Computed values

We ran PBEsol on a Pb_Ga center in rhombohedral gallium aluminum oxide GaAlO3 (space group R-3, no. 148) (1-in-8 replacement) (remark: doubtful: it includes the strain energy of another functional's geometry) and found that its substitution energy E_sub is 4.57 eV.
When a C_As center in orthorhombic Nb2AsP (space group Imm2, no. 44) (1-in-9 replacement) is calculated with MACE-MPA-0 (machine-learned potential), the substitution energy E_sub is 2.15 eV.
We ran r²SCAN on a Pb_Sb center (next to 8 Cu and 4 Ni) in tetragonal nickel copper antimonide Ni3Cu3Sb2 (space group P-4m2, no. 115) (1-in-8 replacement) (remark: doubtful: it includes the strain energy of another functional's geometry) and found that its substitution energy E_sub is 0.86 eV.
When a Ni_Cr center in tetragonal titanium chromium nitride TiCrN2 (space group P4/mmm, no. 123) (1-in-8 replacement) is calculated with PBEsol, the substitution energy E_sub is 1.83 eV.
We ran PBE on H substituting for O (next to 3 In and 1 Zn) in InGaZnO4 (space group R3m) (1 in 16) and found that its substitution energy E_sub is 4.26 eV.
When an I_Se center (next to 3 Hf) in trigonal hafnium tin selenide HfSnSe4 (space group P-3m1, no. 164) (1-in-16 replacement) is calculated with LDA (remark: doubtful: it includes the strain energy of another functional's geometry), the substitution energy E_sub is -0.07 eV.
When a C_N center (site 7 of 8) in monoclinic Ge3Si3N8 (space group Pm, no. 6) (1-in-16 replacement) is calculated with PBE, the substitution energy E_sub is 2.93 eV.
We ran PET-MAD-S 1.6 (machine-learned potential) on a Cl_Ga center (next to 2 Ge) in rhombohedral gallium germanide Ga13Ge2 (space group R-3m, no. 166) (1-in-26 replacement) and found that its substitution energy E_sub is -1.36 eV.
We ran PW91 on a Se_Cl center in rhombohedral Cd2PCl (space group R3m, no. 160) (ε_biaxial = +2.4%, strain plane (0001) in the ordered-cell basis, doping level 1/7) (remark: doubtful: it includes the strain energy of another functional's geometry) and found that its substitution energy E_sub is 0.14 eV.
We ran PBEsol on Sn substituting for Ge (next to 4 Ge) in Ge2Si (space group I-4m2) (1 in 20) and found that its substitution energy E_sub is 0.27 eV.
When a S_N center (site 3 of 4) in α-Si3N4 (1-in-16 replacement) is calculated with MACE-MPA-0 (machine-learned potential), the substitution energy E_sub is 3.22 eV.
When an Au_Ni center in tetragonal TiNiSn intermetallic (space group I-4m2, no. 119) (doped at 1 in 8, biaxially strained by +0.75% in the (001) plane) is calculated with PBE, the substitution energy E_sub is 0.80 eV.
When a B_Si center (site 2 of 6) in monoclinic Si3CGe2 (space group Cm, no. 8) (1-in-18 replacement) is calculated with PET-MAD-S 1.6 (machine-learned potential), the substitution energy E_sub is 0.51 eV.
When a Si_Al center in trigonal gallium aluminum arsenide Ga3AlAs4 (space group P3m1, no. 156) (1-in-4 replacement) is calculated with MACE-MPA-0 (machine-learned potential), the substitution energy E_sub is 1.04 eV.
We ran PBE on a Se_C center in trigonal Hf2TiCN2 (space group P3m1, no. 156) (1-in-4 replacement) (remark: doubtful: it includes the strain energy of another functional's geometry) and found that its substitution energy E_sub is 2.46 eV.
We ran PBEsol on a Pb_Sb center in rhombohedral Li3SbS3 (space group R-3, no. 148) (1-in-4 replacement) and found that its substitution energy E_sub is 0.32 eV.
When an O_N center (next to 3 Sn) in rhombohedral Sn3Ge3N8 (space group R3, no. 146) (1-in-16 replacement) is calculated with r²SCAN (remark: doubtful: it includes the strain energy of another functional's geometry), the substitution energy E_sub is -1.80 eV.
When Hf substituting for Ta (site 3 of 3) in Ti3Ta3C4Si2 (space group P3m1) (1 in 12) is calculated with r²SCAN, the substitution energy E_sub is -0.43 eV.
When a Sn_Li center (site 1 of 2) in orthorhombic Li3Mg3Ag2 intermetallic (space group Amm2, no. 38) (1-in-12 replacement) is calculated with r²SCAN (remark: doubtful: it includes the strain energy of another functional's geometry), the substitution energy E_sub is -0.38 eV.
When a Nb_Zr center (site 2 of 2) in orthorhombic hafnium zirconium oxide HfZr3O8 (space group Amm2, no. 38) (1-in-6 replacement) is calculated with PBEsol, the substitution energy E_sub is 3.35 eV.
When Ba substituting for Cs in CsKF2 (space group P4/mmm) (1 in 8) is calculated with PET-OMat-S+D3(BJ) (machine-learned potential), the substitution energy E_sub is -0.98 eV.
We ran PBEsol on B substituting for Si (site 1 of 3) in SnSi3Ge4 (space group Cm) (1 in 12) and found that its substitution energy E_sub is 0.68 eV.
We ran PBE+D4 on a N_S center (site 1 of 3) in monoclinic In4SeS3 (space group Pm, no. 6) (1-in-12 replacement) (remark: doubtful: it includes the strain energy of another functional's geometry) and found that its substitution energy E_sub is 3.01 eV.
When an As_Sn center in trigonal SnGe5Si2 (space group P3m1, no. 156) (1-in-4 replacement) is calculated with PBEsol, the substitution energy E_sub is 0.11 eV.